Calculated properties

## Mo2C (Pbcn), interstitial H, under 1 bar of H2, if no compound forms
PBEsol on rescaled r²SCAN geometries results
remark: not checked against measurements
base-10 logarithm of the solid solubility of hydrogen at 100 °C in atoms per matrix atom: -2.8
base-10 logarithm of the solid solubility of hydrogen at 400 °C in atoms per matrix atom: -3.2
base-10 logarithm of the solid solubility of hydrogen at 800 °C in atoms per matrix atom: -3.3

## hafnium metal (P6₃/mmc, No. 194), one hydrogen atom captured by a single vacancy, vacancies in thermal equilibrium, H₂ partial pressure of 1 bar, neglecting compound formation
PBEsol on rescaled r²SCAN geometries results
remark: not checked against measurements
base-10 logarithm of the solid solubility of hydrogen at 100 °C in atoms per matrix atom: -23.5
base-10 logarithm of the solid solubility of hydrogen at 400 °C in atoms per matrix atom: -14.2
base-10 logarithm of the solid solubility of hydrogen at 800 °C in atoms per matrix atom: -9.9

## tantalum(IV) carbide (Fm3̄m, No. 225), point defect Hᵢ, in equilibrium with H₂ at 1 bar, compound phases excluded
RPBE on rescaled r²SCAN geometries results
remark: not checked against measurements
base-10 logarithm of the solid solubility of hydrogen at 100 °C in atoms per matrix atom: -35.0
base-10 logarithm of the solid solubility of hydrogen at 400 °C in atoms per matrix atom: -20.8
base-10 logarithm of the solid solubility of hydrogen at 800 °C in atoms per matrix atom: -14.2

## elemental tantalum (Im3̄m, No. 229), point defect Hᵢ, in equilibrium with H₂ at 1 bar, compound phases excluded
r2SCAN results
remark: beyond the dilute limit, so only a formal value
base-10 logarithm of the solid solubility of hydrogen at 100 °C in atoms per matrix atom: 3.1
base-10 logarithm of the solid solubility of hydrogen at 400 °C in atoms per matrix atom: 0.4
base-10 logarithm of the solid solubility of hydrogen at 800 °C in atoms per matrix atom: -0.8

## rhodium aluminide (Pm3̄m, No. 221), point defect Hᵢ, in equilibrium with H₂ at 1 bar, compound phases excluded
PBEsol on rescaled r²SCAN geometries results
remark: not checked against measurements
base-10 logarithm of the solid solubility of hydrogen at 100 °C in atoms per matrix atom: -18.7
base-10 logarithm of the solid solubility of hydrogen at 400 °C in atoms per matrix atom: -11.6
base-10 logarithm of the solid solubility of hydrogen at 800 °C in atoms per matrix atom: -8.3

## Ni (Fm-3m), interstitial H, ferromagnetic, under 1 bar of H2, if no compound forms
PBEsol on rescaled RPBE geometries results
remark: beyond the dilute limit, so only a formal value
base-10 logarithm of the solid solubility of hydrogen at 100 °C in atoms per matrix atom: -1.5

## Ti2N (P42/mnm), interstitial H, under 1 bar of H2, if no compound forms
RPBE on rescaled r²SCAN geometries results
remark: not checked against measurements; beyond the dilute limit, so only a formal value
base-10 logarithm of the solid solubility of hydrogen at 100 °C in atoms per matrix atom: -0.1
base-10 logarithm of the solid solubility of hydrogen at 400 °C in atoms per matrix atom: -1.7

## elemental ruthenium (P6₃/mmc, No. 194), point defect Hᵢ, in equilibrium with H₂ at 1 bar, compound phases excluded
PBEsol on rescaled r²SCAN geometries results
base-10 logarithm of the solid solubility of hydrogen at 100 °C in atoms per matrix atom: -4.8
base-10 logarithm of the solid solubility of hydrogen at 400 °C in atoms per matrix atom: -4.2
base-10 logarithm of the solid solubility of hydrogen at 800 °C in atoms per matrix atom: -3.9

## Pd (Fm-3m), interstitial H, under 1 bar of H2, if no compound forms
RPBE on rescaled r²SCAN geometries results
remark: run without spin, though r2SCAN would give the crystal moments
base-10 logarithm of the solid solubility of hydrogen at 400 °C in atoms per matrix atom: -2.0
base-10 logarithm of the solid solubility of hydrogen at 800 °C in atoms per matrix atom: -2.0

## zirconium(IV) carbide (Fm3̄m, No. 225), point defect Hᵢ, in equilibrium with H₂ at 1 bar, compound phases excluded
PBEsol on rescaled r²SCAN geometries results
remark: not checked against measurements
base-10 logarithm of the solid solubility of hydrogen at 100 °C in atoms per matrix atom: -11.4
base-10 logarithm of the solid solubility of hydrogen at 400 °C in atoms per matrix atom: -7.7
base-10 logarithm of the solid solubility of hydrogen at 800 °C in atoms per matrix atom: -6.0

## tantalum(III) nitride (P6̄m2, No. 187), point defect Hᵢ, in equilibrium with H₂ at 1 bar, compound phases excluded
r2SCAN results
remark: not checked against measurements
base-10 logarithm of the solid solubility of hydrogen at 100 °C in atoms per matrix atom: -17.8
base-10 logarithm of the solid solubility of hydrogen at 400 °C in atoms per matrix atom: -11.6
base-10 logarithm of the solid solubility of hydrogen at 800 °C in atoms per matrix atom: -8.8

## V2AlC (P63/mmc), interstitial H, under 1 bar of H2, if no compound forms
r²SCAN+rVV10 on rescaled r²SCAN geometries results
remark: not checked against measurements
base-10 logarithm of the solid solubility of hydrogen at 100 °C in atoms per matrix atom: -6.8
base-10 logarithm of the solid solubility of hydrogen at 400 °C in atoms per matrix atom: -5.4
base-10 logarithm of the solid solubility of hydrogen at 800 °C in atoms per matrix atom: -4.7

## dinickel silicide (Pnma, No. 62), point defect Hᵢ, in equilibrium with H₂ at 1 bar, compound phases excluded
RPBE on rescaled r²SCAN geometries results
remark: not checked against measurements
base-10 logarithm of the solid solubility of hydrogen at 100 °C in atoms per matrix atom: -17.8
base-10 logarithm of the solid solubility of hydrogen at 400 °C in atoms per matrix atom: -11.4
base-10 logarithm of the solid solubility of hydrogen at 800 °C in atoms per matrix atom: -8.4

## V (Im-3m), interstitial H, under 1 bar of H2, if no compound forms
RPBE on rescaled r²SCAN geometries results
remark: run without spin, though r2SCAN would give the crystal moments
base-10 logarithm of the solid solubility of hydrogen at 800 °C in atoms per matrix atom: -2.1

## Ti₂AlN (P6₃/mmc, No. 194), point defect Hᵢ, in equilibrium with H₂ at 1 bar, compound phases excluded
r²SCAN+rVV10 on rescaled r²SCAN geometries results
remark: not checked against measurements
base-10 logarithm of the solid solubility of hydrogen at 100 °C in atoms per matrix atom: -3.6
base-10 logarithm of the solid solubility of hydrogen at 400 °C in atoms per matrix atom: -3.5
base-10 logarithm of the solid solubility of hydrogen at 800 °C in atoms per matrix atom: -3.5